first intermediate of Si–O bond scission in Si(OH)3-OSi(OH)3 (SiO2 cluster model) by H3PO4 in water, 1 further explicit water, etchant at 1 mol/L, associative path; at this point: adduct by B3LYP-D4/C-PCM => Si–O(leaving group) distance 1.636 Å